Calculations on a W atom (bonded to 1 F at 2.20 Å and 7 W at 2.60 to 3.28 Å; bonded to the added F; in the electrode's outer plane that the polarization points towards) at F on O's site (2.1 Å into the orthorhombic Hf0.5Zr0.5O2 from the electrode's outer plane that the polarization points towards) in a stack of W(001)/Hf0.5Zr0.5O2/W(001) heterostructure with Hf0.5Zr0.5O2 in the orthorhombic phase with LAK ΔSCF on r²SCAN geometries (remark: atoms' shifts narrowly missed their lab check; one small model of the interface) yield a W 4f core-level shift relative to the same atom in the defect-free structure of -0.13 eV.